Computed values

ωB97M-V/SMD//B3LYP-D4 gives the wet-etch step in which aqueous OH⁻ breaks the Si-Ge bond of the SiGe cluster model SiH2(GeH3)-GeH3 (1 extra explicit H2O, etchant concentration 1 mol/L, stepwise via adduct) (remark: this method missed its lab check; with so few waters the barrier may be far off; ωB97M-V's barriers for Ge and SiGe are far above those from measured etch rates) a ΔG‡ component at 25 °C from the electronic energy in vacuum of -117.9 kJ mol⁻¹, an implicit-solvent correction to the activation free energy at 25 °C of 108.6 kJ mol⁻¹, a zero-point energy contribution to the Gibbs free energy of activation at 25 °C of 6.6 kJ mol⁻¹, a thermal enthalpy correction to ΔG‡ (excluding ZPE) at 25 °C of 0.2 kJ mol⁻¹ and a contribution of the entropy of activation to ΔG‡ at 25 °C (−TΔS‡) of 41.2 kJ mol⁻¹. ωB97M-V/SMD//B3LYP-D4 predicts that HF-induced cleavage of the Sn-O bond in the Sn(OH)3-OIn(OH)2(H2O) cluster model of an In, Ga, Zn or Sn oxide (e.g. IGZO or ITO), in aqueous solution (3 additional explicit water molecules, 1 M etchant, pathway in which the metal first binds the incoming group) (remark: this method missed its lab check; the metal has fewer neighbors than in many solids, so may react far more easily than its film; the metal may hold too few waters; ωB97M-V's barriers on metals are below measured ones; forms with a further bridge, which can be much lower, were left out) has a ΔG‡ component at 25 °C from the electronic energy in vacuum of 43.3 kJ mol⁻¹, an implicit-solvent correction to the activation free energy at 25 °C of 9.4 kJ mol⁻¹, a zero-point energy contribution to the Gibbs free energy of activation at 25 °C of -0.2 kJ mol⁻¹, a thermal enthalpy correction to ΔG‡ (excluding ZPE) at 25 °C of -1.4 kJ mol⁻¹ and a contribution of the entropy of activation to ΔG‡ at 25 °C (−TΔS‡) of 2.5 kJ mol⁻¹.